Computed values

Task: estimate the transition-state theory on HSE06-D3(BJ)//r2SCAN+rVV10 result for the reaction O-H* + WF6 → O-WF5* + HF at a full inhibitor layer of bis(dimethylamino)dimethylsilane (bound by SiMe2(NMe2)2 + H* → SiC4H12N* + C2H7N; 1.8 per nm²), less one molecule per cell, on a-Al2O3 slab with 7.2 surface OH per nm² (A = 1.11 nm², P = 10 Pa) (remark: not checked against measurements; one patch of a glass that a learned potential made; other bonds change too; the slab has a lower form; with estimated vibrations).
Answer: log10 of the site-normalized net reaction rate in s⁻¹ at 250 °C, with competing channels neglected 2.0, log10 of the site-normalized net reaction rate in s⁻¹ at 400 °C, with competing channels neglected 1.4 and log10 of the site-normalized net reaction rate in s⁻¹ at 550 °C, with competing channels neglected 1.1

Task: estimate the transition-state theory on r2SCAN+rVV10 result for the reaction O-H* + RuCp2 → O-Ru(C5H5)* + CpH (RuCp2 = bis(cyclopentadienyl)ruthenium) on SiOCH, modeled as methylated amorphous SiO2 with 2.8 Si-CH3 and 1.4 OH per nm² (A = 1.45 nm², P = 10 Pa) (remark: this method missed its lab check on sticking probabilities; a lower path may exist; one patch of a glass that a learned potential made; the slab may have a lower form).
Answer: log10 of the site-normalized net reaction rate in s⁻¹ at 150 °C, with competing channels neglected -19.6, log10 of the site-normalized net reaction rate in s⁻¹ at 250 °C, with competing channels neglected -15.1, log10 of the site-normalized net reaction rate in s⁻¹ at 350 °C, with competing channels neglected -11.9 and log10 of the site-normalized net reaction rate in s⁻¹ at 450 °C, with competing channels neglected -9.8

Q: What does transition-state theory on r2SCAN+rVV10 give for the reaction C4H7O2* + H* → nPrCOOH at a full inhibitor layer of butanoic acid (bound by nPrCOOH + OH* → C4H7O2* + H2O; 5.0 per nm²) on amorphous HfO2 with 6.7 OH per nm² (1.19 nm² cell) (remark: this method missed its lab check on layers' densities and losses; one patch of a glass that a learned potential made; the loss may only thin the layer)?
A: The log10 of the site-normalized net reaction rate in s⁻¹ at 150 °C, with competing channels neglected is -11.0, the log10 of the site-normalized net reaction rate in s⁻¹ at 250 °C, with competing channels neglected is -5.2, the log10 of the site-normalized net reaction rate in s⁻¹ at 350 °C, with competing channels neglected is -1.3 and the log10 of the site-normalized net reaction rate in s⁻¹ at 450 °C, with competing channels neglected is 1.5.

Task: estimate the transition-state theory on r2SCAN+rVV10 result for the reaction [C5H14NSi]* + HfCpCl3 → Cl* + [C5H14NSi]Hf(C5H5)Cl2* (HfCpCl3 = trichloro(cyclopentadienyl)hafnium) at a full inhibitor layer of (dimethylamino)trimethylsilane (bound by SiMe3(NMe2) → SiC5H14N* + ½ H2; 1.9 per nm²) on Ru (0001), bare (A = 1.57 nm², P = 10 Pa) (remark: not checked against measurements; an unconfirmed saddle; the product can fall back, so it assumes a further step that takes 1 s; with estimated vibrations).
Answer: log10 of the site-normalized net reaction rate in s⁻¹ at 150 °C, with competing channels neglected -14.3, log10 of the site-normalized net reaction rate in s⁻¹ at 250 °C, with competing channels neglected -14.3 and log10 of the site-normalized net reaction rate in s⁻¹ at 350 °C, with competing channels neglected -14.3

Q: What does transition-state theory on HSE06-D3(BJ)//r2SCAN+rVV10 give for the reaction Si(nBu)(OH)3 → C4H11O3Si* + H* (by O-H scission, opening one of the surface's Si-N bonds; Si(nBu)(OH)3 = butyltrihydroxysilane) on amorphous Si3N4 with 4.3×10¹⁴ cm⁻² NH2 and 4.3×10¹⁴ cm⁻² NH (A = 1.16 nm², P = 10 Pa) (remark: r2SCAN+rVV10 missed its lab check on sticking probabilities; crowded by its periodic images; its edge-sharing tetrahedra may be unusually reactive; one patch of a glass that a learned potential made; the product can fall back, so it assumes a further step that takes 1 s; the slab has a lower form)?
A: The log10 of the site-normalized net reaction rate in s⁻¹ at 150 °C, with competing channels neglected is 0.0, the log10 of the site-normalized net reaction rate in s⁻¹ at 250 °C, with competing channels neglected is 0.4, the log10 of the site-normalized net reaction rate in s⁻¹ at 350 °C, with competing channels neglected is -1.1 and the log10 of the site-normalized net reaction rate in s⁻¹ at 450 °C, with competing channels neglected is -3.3.

Task: estimate the transition-state theory on r2SCAN+rVV10 result for the reaction GaMe3 → C3H8Ga* + H* (by C-H scission; GaMe3 = trimethylgallium) at a full inhibitor layer of aniline (bound by aniline → C6H6N* + ½ H2; 2.6 per nm²) on bare Mo(110) (1.54 nm² cell, gas at 10 Pa) (remark: not checked against measurements; the inhibitors move aside, over an unknown barrier; with estimated vibrations).
Answer: log10 of the site-normalized net reaction rate in s⁻¹ at 150 °C, with competing channels neglected -16.4, log10 of the site-normalized net reaction rate in s⁻¹ at 250 °C, with competing channels neglected -13.5 and log10 of the site-normalized net reaction rate in s⁻¹ at 350 °C, with competing channels neglected -11.5

Task: estimate the transition-state theory on optB88-vdW//r2SCAN+rVV10 result for the reaction [O]* + HfCp(NMe2)3 → NMe2* + [O]Hf(C5H5)(NMe2)2 (HfCp(NMe2)3 = (cyclopentadienyl)tris(dimethylamido)hafnium) at a full inhibitor layer of butanoic acid (bound by nPrCOOH → C4H7O* + O* + ½ H2; 4.0 per nm²) on W (110), bare (A = 1.48 nm², P = 10 Pa) (remark: not checked against measurements; from a constrained structure, not a true saddle; the final products' energy is unknown; with estimated vibrations).
Answer: log10 of the site-normalized net reaction rate in s⁻¹ at 150 °C, with competing channels neglected -40.8, log10 of the site-normalized net reaction rate in s⁻¹ at 250 °C, with competing channels neglected -34.2 and log10 of the site-normalized net reaction rate in s⁻¹ at 350 °C, with competing channels neglected -29.9

Q: What does transition-state theory on rev-vdW-DF2//r2SCAN+rVV10 give for the reaction [C4H10O3Si]H* + MoO2Cl2 → [C4H10O3Si]MoOCl2(OH)* at a full inhibitor layer of butyltrihydroxysilane (bound by Si(nBu)(OH)3 → SiC4H11O3* + ½ H2; 5.6 per nm²) on pristine TiN(100) (A = 1.78 nm², P = 10 Pa) (remark: not checked against measurements; a higher saddle may lie on the way; the product can fall back, so it assumes a further step that takes 1 s; with estimated vibrations)?
A: The log10 of the site-normalized net reaction rate in s⁻¹ at 250 °C, with competing channels neglected is -37.9, the log10 of the site-normalized net reaction rate in s⁻¹ at 400 °C, with competing channels neglected is -32.8 and the log10 of the site-normalized net reaction rate in s⁻¹ at 550 °C, with competing channels neglected is -29.6.

Q: What does transition-state theory on r2SCAN+rVV10 give for the reaction SiCl4 → SiCl3* + Cl* on clean silicon (100) surface with p(2×2) ordering of buckled dimers (A = 1.18 nm², P = 10 Pa) (remark: this method missed its lab check on sticking probabilities; a by-product's leaving isn't counted; a lower path may exist; the path was followed in a higher electronic state; with estimated vibrations)?
A: The log10 of the site-normalized net reaction rate in s⁻¹ at 150 °C, with competing channels neglected is 0.3, the log10 of the site-normalized net reaction rate in s⁻¹ at 250 °C, with competing channels neglected is 0.4, the log10 of the site-normalized net reaction rate in s⁻¹ at 350 °C, with competing channels neglected is 0.5 and the log10 of the site-normalized net reaction rate in s⁻¹ at 450 °C, with competing channels neglected is 0.7.

Q: What does transition-state theory on rev-vdW-DF2//r2SCAN+rVV10 give for the reaction Hf(NMe2)4 → C8H23HfN4* + H* (by C-H scission; Hf(NMe2)4 = tetrakis(dimethylamido)hafnium) at a full inhibitor layer of trichloro(propyl)silane (bound by Si(nPr)Cl3 → SiC3H7Cl2* + Cl*; 2.0 per nm²), less one molecule per cell, on Cu (111), bare (A = 1.48 nm², P = 10 Pa) (remark: not checked against measurements; assumes that the H is carried off; the inhibitors move aside, over an unknown barrier; with estimated vibrations)?
A: The log10 of the site-normalized net reaction rate in s⁻¹ at 150 °C, with competing channels neglected is -0.7, the log10 of the site-normalized net reaction rate in s⁻¹ at 250 °C, with competing channels neglected is -1.6 and the log10 of the site-normalized net reaction rate in s⁻¹ at 350 °C, with competing channels neglected is -2.2.